First-principles data

## Bi₂Sn₃Te₆ (0001) (#166)
r2SCAN+rVV10 results
surface energy per unit area: 0.15 J m-2

## phosphoryl dibromide fluoride (111) (#14)
r2SCAN+rVV10 results
remark: perhaps lowered by a distortion
surface energy per unit area: 0.11 J m-2

## CuMnGaS₃ (51-2) (#8)
r2SCAN results
surface energy per unit area: 0.57 J m-2

## C15 LaRh₂ (100) (#227)
r2SCAN results
surface energy per unit area: 1.59 J m-2

## CoGa₄Al (211) (#140), spin-paired calculation
r2SCAN results
surface energy per unit area: 1.06 J m-2

## La₁₂Ni₆Ga (110) (#204), spin-paired calculation
r2SCAN results
surface energy per unit area: 0.85 J m-2

## bismuth antimonide (01-15) (#160)
r2SCAN+rVV10 results
surface energy per unit area: 0.45 J m-2

## Sb₃Se₄ (11-1) (#12)
r2SCAN+rVV10 results
surface energy per unit area: 0.22 J m-2

## diphosphorus tetrachloride (11-1) (#14)
r2SCAN+rVV10 results
surface energy per unit area: 0.12 J m-2

## In₂SnS (001) (#122)
r2SCAN+rVV10 results
surface energy per unit area: 0.60 J m-2

## tricobalt nitride (10-10) (#182)
r2SCAN results
surface energy per unit area: 1.81 J m-2

## K3OBr (Pm-3m), (100) surface
r2SCAN results
surface energy per unit area: 0.25 J m-2

## AuInTe₂ (101) (#122)
r2SCAN+rVV10 results
remark: perhaps lowered by a distortion
surface energy per unit area: 0.31 J m-2

## Hg₅Te₄S (11-20) (#160)
r2SCAN+rVV10 results
surface energy per unit area: 0.23 J m-2

## KBiTe₂ (10-14) (#166)
r2SCAN+rVV10 results
surface energy per unit area: 0.30 J m-2

## magnesium phosphide (111) (#206)
r2SCAN results
surface energy per unit area: 0.67 J m-2

## Bi₅In₂O₁₂ (20-1) (#12)
r2SCAN+rVV10 results
surface energy per unit area: 0.66 J m-2

## copper selenophosphate (110) (#31)
r2SCAN results
surface energy per unit area: 0.20 J m-2

## Li₂HfSe₃ (021) (#12)
r2SCAN+rVV10 results
surface energy per unit area: 0.57 J m-2

## ZnGeAsP (010) (#24)
r2SCAN results
surface energy per unit area: 0.88 J m-2

## SrCa₂(CO₃)₃ (10-10) (#159)
r2SCAN results
surface energy per unit area: 0.75 J m-2

## Zr₃Te₂ (001) (#139)
r2SCAN results
surface energy per unit area: 0.07 J m-2

## KInSe2 (I-42d), (103) surface
r2SCAN+rVV10 results
surface energy per unit area: 0.49 J m-2

## BaIn₄Te₇ (100) (#31)
r2SCAN results
surface energy per unit area: 0.31 J m-2

## rock salt manganese mononitride (211) (#225)
r2SCAN results
surface energy per unit area: 1.96 J m-2

## In2GeI8 (C2/m), (021) surface
r2SCAN+rVV10 results
surface energy per unit area: 0.16 J m-2

## Cu₂SnTe₂S (001) (#36)
r2SCAN results
surface energy per unit area: 0.24 J m-2

## Zr₂Al₃ (311) (#43)
r2SCAN results
surface energy per unit area: 1.98 J m-2

## La3Co2Ga3 (Cmcm), (001) surface
r2SCAN results
surface energy per unit area: 0.78 J m-2

## dimorphite (tetraarsenic trisulfide), (031) surface
r2SCAN+D4 results
surface energy per unit area: 0.15 J m-2

## Fe₃Ni₂ (001) (#123)
r2SCAN results
surface energy per unit area: 2.50 J m-2

## ThMg2 (Fd-3m), (331) surface
r2SCAN results
surface energy per unit area: 1.12 J m-2